Computed values

Crystal & Space group & Functional & Result \\
\hline
MnFeSi & P6₃/mmc, No. 194 & DFT (PBE) & electronic density of states near the Fermi level (within about 0.2 eV) 0.684 states/eV per atom; spin polarisation near the Fermi level -10.64 %; largest on-site spin moment 2.106 μ_B \\
NiCu & C2/m, No. 12 & DFT (PBE) & V/N 11.3 Å^3/atom \\